r²SCAN predicts that ZnAlSiN$_3$ (space group No. 4) has a density of 4.36 g/cm3, a ΔE vs. competing phases of 4 meV atom⁻¹ and a cohesive energy per atom of 5.20 eV atom⁻¹.
r²SCAN predicts that CaCeSc$_4$Nb$_6$O$_{24}$ (space group No. 2) has a density of 4.96 g/cm3, a ΔE vs. competing phases of 27 meV atom⁻¹ and a cohesive energy per atom of 6.89 eV atom⁻¹.
When MoO3 (orthorhombic, Pnma) is measured, the density is 4.692 g/cm³. r2SCAN+U+rVV10 gives MoO$_3$ (space group No. 130) a density of 4.48 g/cm3.
r2SCAN+rVV10 predicts that Rb$_3$Zr$_2$I$_7$ (space group No. 2) has a density of 4.62 g/cm3, a ΔE vs. competing phases of 27 meV atom⁻¹ and a cohesive energy per atom of 3.40 eV atom⁻¹.
r²SCAN gives IrAg53Au6Zn20 (space group R3m) a density of 10.57 g/cm3, a ΔE vs. competing phases of 53 meV atom⁻¹, a cohesive energy per atom of 2.63 eV atom⁻¹ and a N(E$_F$) of 0.32 per eV per atom.
r²SCAN gives PdGeSb (space group No. 198) a density of 8.02 g/cm3, a ΔE vs. competing phases of 143 meV atom⁻¹, a cohesive energy per atom of 3.68 eV atom⁻¹ and a N(E$_F$) of 0.54 per eV per atom.
r2SCAN+rVV10 gives CsScO$_2$ (space group No. 129) a density of 4.62 g/cm3, a ΔE vs. competing phases of 3 meV atom⁻¹ and a cohesive energy per atom of 5.63 eV atom⁻¹.
r²SCAN gives Ta$_7$B$_2$C$_6$ (space group No. 164) a density of 14.07 g/cm3, a ΔE vs. competing phases of 18 meV atom⁻¹, a cohesive energy per atom of 8.27 eV atom⁻¹ and a N(E$_F$) of 0.32 per eV per atom.
r²SCAN predicts that NaMo$_2$O$_5$ (space group No. 2) has a density of 5.14 g/cm3, a ΔE vs. competing phases of 136 meV atom⁻¹, a cohesive energy per atom of 5.35 eV atom⁻¹ and a N(E$_F$) of 0.19 per eV per atom.
r²SCAN predicts that BaCaZnGa2SnO8 (space group Pc) has a density of 5.12 g/cm3, a ΔE vs. competing phases of 98 meV atom⁻¹ and a cohesive energy per atom of 4.89 eV atom⁻¹.
r2SCAN+rVV10 predicts that Zr$_8$P$_3$S$_9$ (space group No. 166) has a density of 4.41 g/cm3, a cohesive energy per atom of 6.01 eV atom⁻¹ and a N(E$_F$) of 0.473 per eV per atom.
GGA-PBEsol predicts that Rb$_3$LaIrO$_6$ (space group No. 167) has a density of 5.65 g/cm3 and a ΔE vs. competing phases of 6 meV atom⁻¹.
r2SCAN+rVV10 predicts that Sr$_2$Au$_3$ (space group No. 166) has a density of 8.77 g/cm3, a ΔE vs. competing phases of 85 meV atom⁻¹, a cohesive energy per atom of 3.75 eV atom⁻¹ and a N(E$_F$) of 0.41 per eV per atom.
OFR2 predicts that Ni$_7$RhAs$_7$Se$_8$S (space group No. 1) has a density of 7.19 g/cm3 and a N(E$_F$) of 0.56 per eV per atom.
r²SCAN gives Ca$_2$AlTaO$_6$ (space group No. 146) a density of 5.27 g/cm3, a ΔE vs. competing phases of 87 meV atom⁻¹ and a cohesive energy per atom of 6.55 eV atom⁻¹.
r²SCAN gives TiB2O5 (space group P21/c) a density of 3.91 g/cm3, a ΔE vs. competing phases of 85 meV atom⁻¹ and a cohesive energy per atom of 6.66 eV atom⁻¹.
r²SCAN gives YPd$_5$As (space group No. 123) a density of 9.77 g/cm3, a ΔE vs. competing phases of -11 meV atom⁻¹, a cohesive energy per atom of 4.65 eV atom⁻¹ and a N(E$_F$) of 0.30 per eV per atom.
r²SCAN predicts that Y2Ru3Ga (space group R-3m) has a density of 8.51 g/cm3, a ΔE vs. competing phases of 2 meV atom⁻¹, a cohesive energy per atom of 5.45 eV atom⁻¹ and a N(E$_F$) of 0.60 per eV per atom.
r²SCAN predicts that YPd (space group No. 62) has a density of 7.29 g/cm3, a ΔE vs. competing phases of -63 meV atom⁻¹, a cohesive energy per atom of 5.03 eV atom⁻¹ and a N(E$_F$) of 0.66 per eV per atom.
r²SCAN predicts that Ru2GeSi (space group Pmma) has a density of 9.67 g/cm3, a ΔE vs. competing phases of 45 meV atom⁻¹, a cohesive energy per atom of 5.71 eV atom⁻¹ and a N(E$_F$) of 0.15 per eV per atom.
r²SCAN gives Nb$_2$Si$_3$Te (space group No. 99) a density of 6.45 g/cm3, a ΔE vs. competing phases of 104 meV atom⁻¹, a cohesive energy per atom of 5.31 eV atom⁻¹ and a N(E$_F$) of 0.15 per eV per atom.
r2SCAN+rVV10 predicts that BaAl$_2$Si$_3$S$_{10}$ (space group No. 124) has a density of 2.36 g/cm3, a ΔE vs. competing phases of 37 meV atom⁻¹ and a cohesive energy per atom of 4.59 eV atom⁻¹.
r²SCAN predicts that ScGe (space group No. 194) has a density of 4.66 g/cm3, a ΔE vs. competing phases of 74 meV atom⁻¹, a cohesive energy per atom of 4.77 eV atom⁻¹ and a N(E$_F$) of 0.30 per eV per atom.
r²SCAN gives Zr$_6$Au$_3$C$_4$ (space group No. 166) a density of 9.45 g/cm3, a cohesive energy per atom of 6.61 eV atom⁻¹ and a N(E$_F$) of 0.37 per eV per atom.